scalar-relativistic LDA gives an isolated system of one neutral oxygen atom and one neutral ruthenium atom (lowest electronic state found, relative to the separated-atom limit) (remark: not checked against measurements) an interaction energy (1 Å apart) of 29.71 eV, an interaction energy (1.1 Å apart) of 13.29 eV, an interaction energy (1.2 Å apart) of 3.693 eV, an interaction energy (1.3 Å apart) of -1.755 eV, an interaction energy (1.4 Å apart) of -4.645 eV and an interaction energy (1.5 Å apart) of -6.218 eV.

PBEsol + transition-state theory with r2SCAN vibrations predicts that W5Si3 [I4/mcm] (stoichiometric crystal) (remark: the same calculation in r2SCAN missed its lab check on diffusion in compounds; leaves out a mechanism that could be faster; a lower path may exist) has a Arrhenius activation energy at 300 °C of the net-transport (not tracer) diffusivity of whole formula units (in the basal plane) of 6.41 eV, a log10 of the net-transport (not tracer) diffusivity of whole formula units in cm²/s at 100 °C (in the basal plane) of -83.1, a log10 of the net-transport (not tracer) diffusivity of whole formula units in cm²/s at 300 °C (in the basal plane) of -52.9 and a log10 of the net-transport (not tracer) diffusivity of whole formula units in cm²/s at 400 °C (in the basal plane) of -44.5.

harmonic transition-state theory on rev-vdW-DF2 predicts that dissociation of adsorbed CH2CHCH into adsorbed CHCHCH and an adsorbed H atom on Si-terminated PtSi(011) (axes b < a < c) (remark: this method missed its lab check on barriers; the barrier may be too low, as DFT didn't follow the whole path) has a log10 of the forward rate constant in s⁻¹ (200 °C) of -2.2, a log10 of the forward rate constant in s⁻¹ (300 °C) of 0.5, a log10 of the forward rate constant in s⁻¹ (400 °C) of 2.3 and a log10 of the backward rate constant in s⁻¹ (300 °C, per site at unit coverages) of 2.5.

r2SCAN+rVV10 predicts that gallium-doped wurtzite Al0.75Sc0.25N (16.7% of cation sites) ((0001)-oriented film at -2% biaxial strain, single Al28Sc12Ga8N48 special quasirandom structure) (remark: not checked against measurements) has a static permittivity perpendicular to c (at fixed strain) of 9.11 and a static permittivity along c (at fixed strain) of 11.05.

transition-state theory on RPBE//r2SCAN+rVV10 predicts that the reaction N-Hf(NEtMe)3* + NH3 → N-Hf(NH2)(NEtMe)2* + HNEtMe (co-reactant's ligand exchange; following N-H* + Hf(NEtMe)4 → N-Hf(NEtMe)3* + HNEtMe; the grafted Hf is bonded to one NH and one NH2 of the surface) on beta-Si3N4 (0001) surface, 6.0 NH2/nm² + 6.0 NH/nm² (1.50 nm² surface cell) (remark: r2SCAN+rVV10 missed its lab check on barriers) has a log10 of the rate of crossing the barrier in s⁻¹ (from the gas at 1 Torr, per free site, 100 °C) of -7.2, a log10 of the rate of crossing the barrier in s⁻¹ (from the gas at 1 Torr, per free site, 200 °C) of -5.2, a log10 of the rate of crossing the barrier in s⁻¹ (from the gas at 1 Torr, per free site, 300 °C) of -3.8, a log10 of the rate of crossing the barrier in s⁻¹ (from the gas at 1 Torr, per free site, 400 °C) of -2.9, a log10 of the rate constant of crossing the barrier in s⁻¹ (from the adsorbed state, 100 °C) of -1.0 and a log10 of the rate constant of crossing the barrier in s⁻¹ (from the adsorbed state, 200 °C) of 2.0.

r2SCAN on HSE06 geometries gives the B_Si–In_Si center in Si (charge -1, spin 1/2, about C3v symmetry, nucleus: In with 1 B at 2.46 Å and 3 Si at 2.56 Å, part of the defect, 2.46 Å from the atom with the most spin) (remark: the isotropic part lacks core polarization; in a test radical the isotropic part was over 25% off the all-electron value) an isotropic ¹¹⁵In hyperfine coupling a of -82.2 MHz and an axial ¹¹⁵In hyperfine coupling b (A∥ = a + 2b) of 76.7 MHz.

scalar-relativistic r2SCAN predicts that an isolated system of one neutral lithium atom and one neutral silicon atom (lowest state found, impact parameter b = 0, vs. E_cm) (remark: not checked against measurements) has a distance of closest approach (at 1000 eV) of 0.205 Å and a distance of closest approach (at 3000 eV) of 0.1073 Å.

transition-state theory on r2SCAN+rVV10 gives the reaction O-H* + Hf(NMe2)4 → O-Hf(NMe2)3* + HNMe2 (Hf(NMe2)4 = tetrakis(dimethylamido)hafnium) at a full inhibitor layer of trimethoxy(propyl)silane (bound by Si(nPr)(OMe)3 + H* → SiC5H13O2* + CH4O; 2.0 per nm²), less one molecule per cell, on W native oxide, modeled as a-WO3 with 4.1 OH/nm² (surface cell area 1.46 nm², p = 10 Pa) (remark: not checked against measurements; from a constrained structure, not a true saddle; one patch of a glass that a learned potential made; with estimated vibrations) a Arrhenius activation energy of the reaction from the adsorbed state (250 °C) of 0.36 eV, a log10 of the prefactor of the reaction from the adsorbed state in s⁻¹ (250 °C) of 9.9, a log10 of the rate constant of the reaction from the adsorbed state in s⁻¹ (250 °C) of 6.4, a log10 of the reverse rate constant in s⁻¹ (250 °C) of 1.4 and a log10 of the reaction probability per collision (250 °C) of -3.3.

r2SCAN+rVV10//rev-vdW-DF2 gives the reaction C2H6* → C2H5* + H* on Ni-terminated δ-Ni2Si(100) (axes b < a < c) (remark: the same calculation in rev-vdW-DF2 missed its lab check) an activation barrier from the adsorbed reactant of 0.80 eV and an energy of the transition state relative to the gas-phase reactant of 0.31 eV.

ωB97M-V//ωB97X-D3(BJ) predicts that the gas-phase reaction C6H5NH2 + cyclo[OSiH2OSiH2OSiH2] → C6H5NHSiH2OSiH2OSiH2OH (second reactant: a molecular model of a siloxane ring of three Si; surface modeled: silica) (remark: not checked against measurements) has a reaction enthalpy at 298 K of 6.8 kJ/mol, a Gibbs energy of reaction at 100 °C and 1 bar of 63.7 kJ/mol, a Gibbs energy of reaction at 200 °C and 1 bar of 79.8 kJ/mol, a Gibbs energy of reaction at 300 °C and 1 bar of 95.8 kJ/mol and a Gibbs energy of reaction at 400 °C and 1 bar of 111.6 kJ/mol.

r2SCAN+rVV10 predicts that the P21/c monoclinic phase of Hf0.5Zr0.5O2 with Zn dopants at 3.12% of cation sites and charge-neutralizing O vacancies at 1.56% of sites (on a (001) polar-phase template at +2% epitaxial strain, in its own energetically favored orientation, one Zr16Hf15ZnO63 quasirandom configuration) (remark: not checked against measurements) has a shortest edge of the pseudocubic cell of 5.135 Å, a middle edge of the pseudocubic cell of 5.139 Å and a longest edge of the pseudocubic cell of 5.348 Å.

PBE0-D3(BJ)//ωB97X-D3(BJ) predicts that the dissociative attachment process e + CrO2Br → O + CrOBr⁻ in the gas phase (remark: not checked against measurements) has a thermochemical threshold energy at 0 K of 2.21 eV.

HSE06-D3//r2SCAN+rVV10 predicts that adsorbed PH3 on CH3-terminated amorphous SiO2, with 4.1 CH3 per nm² bonded to surface Si (molecular adsorbate, areal density 0.69 nm⁻²) (remark: not checked against measurements; one small patch, and a learned potential made the glass) has an adsorption energy (negative if bound) of -0.40 eV.

r2SCAN+rVV10 gives the reaction Al-O + HF → Al-F + H-O of one molecule with one Al-O bond in amorphous Al2SiO5 (at one 1.8 Å bond picked as typical, with the attacked Al bonded to 4 O, and the leaving O to 1 Si and 2 Al at angles of 92° and 138° to the bond, at the transition state) (remark: a learned potential made the glass; other bonds change too) a Bader charge of the attacked Al of 2.50 e, a Bader charge of the leaving O of -1.58 e, a Bader charge of the molecule's F of -0.83 e and a Bader charge of the transferred H of 0.68 e.

scalar-relativistic CCSD(T) gives an isolated system of one neutral cobalt atom and one neutral barium atom (lowest state found, impact parameter b = 0, vs. E_cm) (remark: not checked against measurements) a distance of closest approach (at 3000 eV) of 0.4525 Å.

r2SCAN gives the Si_Hf–Ti_Hf center in baddeleyite-type HfO2 (charge 0, C1 symmetry, local vibrational mode: the highest of 2, mainly a stretch of O-Si) (remark: its lab check passed, but had no case like this) a harmonic wavenumber of 931 cm-1, a harmonic wavenumber (³⁰Si in place of ²⁸Si at the defect's Si) of 926 cm-1 and a harmonic wavenumber (¹⁸O in place of ¹⁶O at an O 1.65 Å from the defect's Si) of 893 cm-1.